When the reaction [C11H19O2]* + HfCl4 → Cl* + [C11H19O2]HfCl3 at a full inhibitor layer of 2,2,6,6-tetramethyl-3,5-heptanedione (enol) (bound by Hthd + NH2* → C11H19O2* + NH3; 1.7 per nm²), less one molecule per cell, on amorphous Si$_3$N$_4$ with surface densities of 4.3 NH$_2$ and 4.3 NH per nm² (1.16 nm² supercell, gas pressure 10 Pa) is calculated with transition-state theory on r²SCAN+rVV10 (remark: not checked against measurements; its edge-sharing tetrahedra may be unusually reactive; one patch of a glass that a learned potential made; the reference layer relaxed to a lower form; the slab has a lower form; with estimated vibrations), the log10 of the prefactor of the reaction from the adsorbed state in s⁻¹ (250 °C) is 13.1 and the log10 of the rate constant of the reaction from the adsorbed state in s⁻¹ (250 °C) is -11.5.
We ran LAK on r²SCAN geometries on an O atom (bonded to 1 In, 1 Ga and 2 Zn; to 1 In, 1 Ga and 1 Zn without the defect; 3.51 Å from the defect) at an O vacancy (charge +2; the missing O was bonded to 1 In, 1 Ga and 1 Zn; nearest metals In at 1.9 Å, Zn at 2.0 Å, Ga at 2.5 Å, Ga at 3.1 Å and Ga at 3.3 Å) in a-InGaZnO$_4$ cooled at a rate of 270 × 10¹² K/s (remark: such values missed their lab check; a learned potential made the glass) and found that its quadrupole coupling C_Q of ¹⁷O is -3.27 MHz.
When interstitial O at the coincidence interface of Al3Sc(111) with Ru(0001) (one solute atom per 0.87 nm², matched at 3:13 surface cells, rotated by 16.1°, Ru strained by 2.7% and 2.7%) is calculated with r2SCAN (remark: this method missed its lab check; an idealized interface, with no sites tried inside the Ru; the conductor would break within itself first), the Rice-Wang change in the work of separation per solute atom (negative if embrittling) (solute on the Ru fracture surface) is 0.40 eV and the change in the work of separation per area (solute on the Ru fracture surface) is 0.07 J/m².
When a V$_\text{Al}$ center in Al$_3$Pd$_2$ (P$\bar{3}$m1) is calculated with PBEsol + transition-state theory with r²SCAN vibrations (remark: the same calculation in r2SCAN missed its lab check on diffusion in compounds), the log10 of the defect's own diffusion coefficient in cm²/s at 300 °C (in the basal plane) is -9.7.
We ran PBEsol on the band of the N-C stretch of CH2 bonded to C and N (mixed with the N-C stretch of CH3 bonded to N; skeletal bend at Hf bonded to five N; 2 modes per cell) at the reacting site after the step N-H* + Hf(NEtMe)4 → N-Hf(NEtMe)3* + HNEtMe on (101) surface of α-cristobalite SiO$_2$ with 4.9 NH$_2$ groups per nm² (supercell cross-section 1.6 nm²) (remark: one of several forms of this termination; the product may have lower forms) and found that its mean length of the stretching bonds is 1.451 Å.
We ran r²SCAN + harmonic transition-state theory on a Ge DB backed by three O atoms near the Ge(001)/GeO$_2$ interface (3.7 Å into the amorphous GeO2 from interface 2, total charge 0, reaction: Ge-H + H′2 → Ge-H′ + HH′) (remark: one path at one site in one model; only H's modes are counted; no tunnelling; not checked against measurements) and found that its kinetic isotope effect on the forward rate, hydrogen over deuterium (at 125 °C) is 2.0 and its kinetic isotope effect on the forward rate, hydrogen over deuterium (at 400 °C) is 2.0.
When an O atom (bonded to 3 Ga; 3.43 Å from the defect) at an O vacancy holding two H (charge +2; as one H on metal and a hydroxyl; the missing O was bonded to 3 Ga; nearest metals Ga at 1.8 Å, Ga at 1.9 Å, Ga at 2.2 Å, Ga at 2.8 Å and Ga at 2.9 Å) in amorphous Ga$_2$O$_3$ is calculated with LAK on r²SCAN geometries (remark: such values missed their lab check; a learned potential made the glass), the quadrupole coupling C_Q of ¹⁷O is 4.85 MHz.
We ran PBEsol on a CuInP2S6-type monolayer of CuInP2S6 (at -1% biaxial strain, in a form with the mobile ion in the middle plane, moved towards the other metal, on the polar form's lattice) (remark: not checked against measurements) and found that its energy relative to the polar form is 183.83 meV per 10-atom cell.
When the reaction SiHF3* → SiF3* + H* on Ir(211) is calculated with harmonic transition-state theory on optB88-vdW//rev-vdW-DF2 (remark: the same calculation in rev-vdW-DF2 missed its lab check on barriers; it probably has a faster way to split; DFT didn't follow the whole path), the log10 of the forward rate constant in s⁻¹ (200 °C) is 4.6, the log10 of the forward rate constant in s⁻¹ (300 °C) is 5.9, the log10 of the forward rate constant in s⁻¹ (400 °C) is 6.7, the log10 of the backward rate constant in s⁻¹ (300 °C, per site at unit coverages) is -8.5 and the log10 of the reaction probability per collision from the gas (300 °C) is -6.5.
When an isolated neutral Ni–Ru atom pair (collision: head-on, energy: CM frame, electronic state: lowest found) is calculated with scalar-relativistic LDA (remark: not checked against measurements), the distance of closest approach (at 1000 eV) is 0.602 Å and the distance of closest approach (at 3000 eV) is 0.4288 Å.
We ran r²SCAN+rVV10 on one H2 molecule in organosilicate glass (SiCOH) with CH3/Si = 1/3 (Si$_{30}$C$_{10}$O$_{55}$H$_{30}$ model) (saddle point at one cell's diffusion bottleneck, centred 2.27 Å from the closest atom of the pristine glass, with a shortest contact of 2.19 Å (H–H)) (remark: the glass is a bond-switching model; the gas only turns or shifts at the saddle; the top is approximate, as no saddle converged) and found that its harmonic wavenumber of the guest with the glass held still (highest mode) is 4440 cm-1, its harmonic wavenumber of the guest with the glass held still (2nd highest mode) is 500 cm-1, its harmonic wavenumber of the guest with the glass held still (3rd highest mode) is 460 cm-1, its harmonic wavenumber of the guest with the glass held still (4th highest mode) is 310 cm-1 and its harmonic wavenumber of the guest with the glass held still (5th highest mode) is 220 cm-1.
We ran a collision-limit estimate on ωB97M(2)//PBE0-D3(BJ) on the gas-phase reaction [InCl3]2 → 2 InCl3 (remark: not checked against measurements) and found that its log10 of an upper bound on the high-pressure rate constant in s⁻¹ (200 °C) is 4.2, its log10 of an upper bound on the high-pressure rate constant in s⁻¹ (300 °C) is 6.7 and its log10 of an upper bound on the high-pressure rate constant in s⁻¹ (400 °C) is 8.5.
We ran rev-vdW-DF2 on Mo((CH3)3CN)2(N(CH3)2)2 adsorbed on Mo(321) precovered with 5.4 Al per nm² (cell cross-section 1.67 nm^2) and found that its shortest bond from adsorbate Mo to surface Mo is 2.69 Å, its shortest bond from adsorbate Mo to surface Al is 2.90 Å, its shortest bond from adsorbate N to surface Al is 1.94 Å, its shortest bond from adsorbate N to surface Mo is 2.07 Å, its longest C-C bond length within the adsorbate is 1.56 Å and its longest Mo-N bond length within the adsorbate is 2.37 Å.
We ran harmonic transition-state theory on rev-vdW-DF2 on the reaction Ti(CH3CH(CH3)O)* → Ti* + CH3CH(CH3)O* on Si-terminated C54-TiSi2(111) (remark: this method missed its lab check on barriers; no saddle was found on the path) and found that its log10 of the forward rate constant in s⁻¹ (200 °C) is -0.2, its log10 of the forward rate constant in s⁻¹ (300 °C) is 2.1, its log10 of the forward rate constant in s⁻¹ (400 °C) is 3.8 and its log10 of the backward rate constant in s⁻¹ (300 °C, per site at unit coverages) is 10.8.
We ran CCSD(T)//ωB97X-D3(BJ) on the electron-induced heterolytic cleavage Zr(O)H$_2$ → Zr(O)H⁺ + H⁻ in the gas phase (remark: not checked against measurements; some of this molecule's thresholds have a large triples correction) and found that its thermochemical threshold energy at 0 K is 9.23 eV.
When RuCl₂(CO)* dissociation to RuCl₂* + CO* over the Ru/Si-terminated CsCl-type RuSi(110) slab is calculated with harmonic transition-state theory on r²SCAN+rVV10//rev-vdW-DF2 (remark: the same calculation in rev-vdW-DF2 missed its lab check on barriers), the log10 of the forward rate constant in s⁻¹ (200 °C) is 0.5, the log10 of the forward rate constant in s⁻¹ (300 °C) is 2.6, the log10 of the forward rate constant in s⁻¹ (400 °C) is 4.1 and the log10 of the backward rate constant in s⁻¹ (300 °C, per site at unit coverages) is 1.0.